trifluorosulfonium tetrafluoroborate (space group #11); BSE on r²SCAN; linear dichroism at the S 1s absorption edge: 2.15 Mb; energy of the first S K-edge peak below the conduction band minimum (BSE): 7.6 eV
SiS2F12 (space group R-3); BSE on r²SCAN; linear dichroism at the S 1s absorption edge: 2.21 Mb; energy of the first S K-edge peak below the conduction band minimum (BSE): 7.3 eV
thionyl fluoride (space group #8); BSE on r²SCAN; linear dichroism at the S 1s absorption edge: 1.82 Mb; energy of the first S K-edge peak below the conduction band minimum (BSE): 7.4 eV
SiSF8 (space group #146); BSE on r²SCAN; linear dichroism at the S 1s absorption edge: 2.10 Mb; energy of the first S K-edge peak below the conduction band minimum (BSE): 7.9 eV